NH on α-cristobalite SiO2(101) with 2.4 trimethylsiloxy and 2.4 OH groups per nm², coverage 0.61 per nm², reacted: CH4N (with CH3 from the surface, on Si); RPBE-D3//r2SCAN+rVV10 (remark: not checked against measurements; one of several forms of this termination; other products may be lower); energy of reactive adsorption from the gas phase, negative for exothermic adsorption: -4.33 eV
trisilylamine adsorbed on bare Si(100), with buckled dimers (p(2×2)), coverage 0.85 per nm², reacted: split into Si3NH8 (on Si) and H (on Si), 1 Si-H bond opened; rev-vdW-DF2//r2SCAN+rVV10 (remark: the same calculation in r2SCAN+rVV10 missed its lab check; other products may be lower); energy of reactive adsorption from the gas phase, negative for exothermic adsorption: -2.52 eV